First-principles data

* Zr₈AlIn₃ in Imm2: MACE-MPA-0 (machine-learned potential) V/N 21.9 Å^3/atom